{"compound": "Sr3HfZr2O9", "space_group": "P4/mmm", "system": "+2% [001] uniaxial strain, lateral dimensions fixed", "method": "revTPSS", "CBM effective mass [m_e]": 0.51}
{"compound": "Li4SnH4", "space_group": "I4/m", "method": "PBEsol", "formation energy [eV/atom]": -0.21}
{"compound": "FeCo4Ni3", "space_group": "P-4m2", "method": "PET-OMat-S (machine-learned potential)", "Hill-averaged shear modulus G_H [GPa]": 92.35, "VRH-averaged elastic modulus E [GPa]": 237.0, "C11 [GPa]": 253.5, "C12 [GPa]": 135.9, "C13 [GPa]": 153.1, "C33 [GPa]": 247.7}
{"compound": "rutile titanium dioxide", "space_group": "P42/mnm", "system": "-0.75% isotropic strain within the (100) plane", "method": "PBE", "theoretical minimum direct band gap [eV]": 1.893, "observed": "unstrained TiO2 (rutile, P42/mnm): smallest direct gap 3.2 eV"}